Computed values

With optB88-vdW, we obtain for Ba6ZrSe5S3 [Fmm2] an electron effective mass of 0.61 mₑ. Calculations on LuTaN2O [Ima2] with r²SCAN-L yield an electron effective mass of 0.44 mₑ.